Simulation summary

## In2S [Cmcm], -3% biaxial strain in the (001) plane
r²SCAN+D4+SOC results
density of states within about 0.2 eV of the Fermi level: 0.201 states/eV per atom
mean in-plane stress, positive in tension: -4.973 GPa

## Pt5Ag4 [I4/mmm]
HSE06 results
density of states within about 0.4 eV of the Fermi level: 0.403 states/eV per atom

## triclinic CuMg2As2O8 [No. 2]
r2SCAN results
remark: doubtful: two programs disagree under PBEsol
mean electron effective mass: 6.92 m_e

## tetragonal ScInBiO2 [No. 107], -1.2% biaxial strain in the (001) plane
r2SCAN results
density of states within about 0.2 eV of the Fermi level: 0.184 states/eV per atom
energy relative to the unstrained cell: 3.307 meV/atom
mean in-plane stress, positive in tension: -2.519 GPa

## trigonal Cs2YLuS4 [No. 164]
r²SCAN+D3(BJ)-ATM results
computed band gap: 2.49 eV

## orthorhombic Sr2Cu2In [No. 71]
PBEsol results
phonon-limited resistivity at 300 K: 28.6 μΩ cm

## tetragonal Mo2RuNi [No. 123]
r2SCAN results
phonon-limited resistivity at 300 K: 13.2 μΩ cm

## monoclinic Mg5S3Se2 [No. 8], +1.2% biaxial strain in the (001) plane
r2SCAN results
energy relative to the unstrained cell: 1.447 meV/atom
mean in-plane stress, positive in tension: 0.798 GPa